Computed values

The initial uptake of bis(cyclopentadienyl)dihydridomolybdenum with no inhibitor on bare Mo(110) surface against a hydroxylated ZrO2(-111) surface of the monoclinic phase, with 4.5 bridging OH per nm² (precursor at 10 Pa) was studied in transition-state theory on optB88-vdW//r²SCAN+rVV10 (no better than guessing on published processes) (remark: r2SCAN+rVV10 missed its lab check on sticking probabilities; first steps on ideal surfaces, not a film's selectivity; this approach missed its lab check on selectivity; uptake on Mo(110) may be too high), where its log10 of the uptake rate on Mo(110) over that on ZrO2 (150 °C) equals 9.9, its log10 of the uptake rate on Mo(110) over that on ZrO2 (250 °C) equals 9.0 and its log10 of the uptake rate on Mo(110) over that on ZrO2 (350 °C) equals 8.3.